Q: What does PBEsol ΔSCF on HSE06 geometries give for a Si atom (bonded to 4 O at 1.62 to 1.64 Å; 5.4 Å from the defect's centre; 4.0 Å into the amorphous SiO2 from the other interface) at interstitial H (charge +1; 4.7 Å into the amorphous SiO2 from the interface) in a stack of SiO2 on Si(001) under 1.5% biaxial tension (remark: atoms' shifts narrowly missed their lab check; one small model of the interface; the frozen core made Si's shifts 12% too large in test molecules)?
A: The core-level Si 2p binding-energy shift (relative to the same atom without the defect) is 0.48 eV, the initial-state part of the Si 2p shift (relative to the same atom without the defect) is 0.49 eV and the final-state (screening) part of the Si 2p shift (relative to the same atom without the defect) is -0.01 eV.